Computed values

Formula  Symmetry  System  Functional  Remark  Result
zirconium tantalum tungsten carbide Zr3TaWC5  R3m  hafnium replacing zirconium (Hf_Zr) (site 3 of 3), 1 in 12  DFT-HSE06  -  electronic DOS in a window of about ±0.4 eV centered on the Fermi energy 0.166 states/eV per atom
ordered Si0.75Ge0.25O2  P2_12_12  -  LAK  doubtful: it includes the strain energy of another functional's geometry  mixing enthalpy with respect to P212121 SiO2 and P212121 GeO2 12.16 meV per atom
CuAl4  I4/mmm  neutral Al-on-Cu antisite, 25-atom cell, Al-rich  DFT-r2SCAN  -  ΔE_f 0.4 eV
V-W compound V2W5  C2/m  (001) slab, 20.6 Å film  DFT-PBEsol  -  electronic DOS in a window of about ±0.2 eV centered on the Fermi energy 0.601 states/eV per atom
Nb-Mo-Fe compound NbMo3Fe8  P3m1  nickel replacing iron (Ni_Fe) (site 4 of 4), 1 in 24  optPBE-vdW  doubtful: the cells may be in different spin or electronic states, so their differences needn't come from the stated change  electronic DOS in a window of about ±0.4 eV centered on the Fermi energy 1.310 states/eV per atom; degree of spin polarisation around E_F 4.45 %; net spin magnetisation per cell 13.69 μ_B; largest local spin magnetic moment μ_spin 1.070 μ_B
ordered ScTe0.5Se0.5 (11-20) surface  P6_3/mmc  7.8 Å film  DFT-r2SCAN  -  ⟨d_NN⟩ 2.691 Å; slab thickness d between the centres of the outermost atoms 6.537 Å; closest atom–atom distance 2.591 Å
ordered Si0.5Ge0.375Sn0.125  C2  carbon replacing tin (C_Sn), 1 in 6  vdW-DF3-opt2  doubtful: it includes the strain energy of another functional's geometry  energy of substitution 0.5 eV
orthorhombic strontium stannate  Pnma  indium replacing strontium (In_Sr), 1 in 8  DFT-r2SCAN  -  lattice parameter along the a axis 5.727 Å; unit cell dimension b 8.129 Å; unit cell dimension c 5.704 Å; mean dopant–neighbour distance over the 8 closest atoms 2.609 Å; lattice volume change on a per-atom basis 0.154 %
Cr-Rh compound Cr8Rh  I4/mmm  neutral chromium monovacancy (V_Cr) (8-fold site), 27-atom cell  DFT-r2SCAN  -  electronic DOS in a window of about ±0.4 eV centered on the Fermi energy 0.919 states/eV per atom
Sr-La-Ir compound SrLaIr  P3m1  gadolinium replacing lanthanum (Gd_La), 1 in 9  DFT-HSE06  -  energy of substitution 0.3 eV
cesium rubidium niobium iodide CsRbNbI6  F-43m  -  DFT-r2SCAN  -  electronic DOS in a window of about ±0.4 eV centered on the Fermi energy 0.785 states/eV per atom
Na2CdGeO4  I-4  -  DFT-PBEsol  without LO-TO splitting  top zone-centre optical mode 714 cm-1
Cu2CdSiS2Se2  Fmm2  (110) surface, 8.3 Å film  DFT-r2SCAN  -  electron affinity (EA) 5.1 eV
zinc tungsten nitride ZnW17N18  R3m  -  N12  doubtful: the average over energy may be far from the value at the Fermi level itself, and can even change the other way  electronic DOS in a window of about ±0.4 eV centered on the Fermi energy 0.461 states/eV per atom
lanthanum iridium germanide LaIrGe  P6_3/mmc  -  PET-OMAD-S (machine-learned potential)  -  frequency of the lowest Γ-point optical mode (negative values denote imaginary frequencies) 28.63 cm-1
La-Cu-Ga compound La2Cu3Ga  Fmmm  neutral lanthanum-on-copper antisite (La_Cu) (site 1 of 2), 36-atom cell, from the pure elements  DFT-r2SCAN  -  ΔE_f 0.7 eV
CoNiCu2  P3m1  (11-20) surface, 7.4 Å film  DFT-r2SCAN  -  magnetic moment 0.7 μB/atom
platinum cobalt germanide PtCoGe  P3m1  neutral cobalt monovacancy (V_Co) (14-fold site), 36-atom cell  DFT-PBEsol  doubtful  electronic DOS in a window of about ±0.4 eV centered on the Fermi energy 0.713 states/eV per atom
ordered In0.125Ga0.5Al0.375Se  P3m1  zinc replacing aluminum (Zn_Al) (site 1 of 3), 1 in 12  rVV10  doubtful: the moment doesn't fit the electron count, so bands are partly filled on this k-mesh  net spin magnetisation per cell 0.550 μ_B; largest local spin magnetic moment μ_spin 0.036 μ_B
AgBiSb2Te4  I4/mmm  -  DFT-HSE06  -  calculated band gap 0.0 eV
In2Ga4Te3SSe2  Cm  -  PET-OMat-S+D3(BJ) (machine-learned potential)  -  average volume per atom 29 Å3/atom
α-NbO2  I41/a  neutral H interstitial, 48-atom cell  DFT-r2SCAN  -  max. displacement of host atoms 0.400 Å
HfTi2GeO8  Pmm2  fluorine replacing oxygen (F_O) (site 6 of 8), 1 in 32  MS-B86bl  doubtful: it includes the strain energy of another functional's geometry  energy of substitution -0.1 eV
Hf-V-Ga compound HfVGa  P4/nmm  (100) slab, 5.5 Å film  DFT-r2SCAN  -  surface energy per unit area 2.5 J/m²
V2WB6  P6/mmm  (10-10) surface, 9.0 Å film  DFT-PBEsol  doubtful  electronic DOS in a window of about ±0.2 eV centered on the Fermi energy 0.559 states/eV per atom
V-Mo-Pd compound V3Mo2Pd  P4/mmm  (101) slab, 8.7 Å film  SOGGA  -  magnetic moment 0.2 μB/atom
Ca4Ag2ZnGa  R-3m  Cd substituting for Ag, 1 in 8  MACE-MPA-0 (machine-learned potential)  -  energy of substitution -0.1 eV
InGa2BNP3  P1  -  DFT-PBEsol  -  average volume per atom 16 Å3/atom
Fe-Co-Pt-Ni compound Fe3CoPt2Ni6  Pm  -  MACE-MPA-0 (machine-learned potential)  -  average volume per atom 12 Å3/atom
In-Ga-Bi compound In2GaBi3  P2/m  -  DFT-PBEsol  -  average volume per atom 27 Å3/atom
calcium palladium gallium germanide Ca3PdGa3Ge2  P31m  silicon replacing germanium (Si_Ge), 1 in 6  DFT-HSE06  -  energy of substitution 0.4 eV
sodium calcium silver bromide NaCa2AgBr6  R3  magnesium replacing calcium (Mg_Ca) (site 1 of 2), 1 in 6  PET-OMat-S (machine-learned potential)  -  energy of substitution 1.9 eV